First-principles data

Task: estimate the PBEsol+DMFT result for orthorhombic AlCo3Ti2 in Cmmm, #65.
Answer: calculated band gap 0.00 eV